First-principles data

- BaV13O18 [P-1]: r²SCAN+U modulus of elasticity in shear 82 GPa, E-modulus 209 GPa
- Gd2SeI2 [R-3m]: r²SCAN+rVV10 modulus of elasticity in shear 13 GPa, E-modulus 34 GPa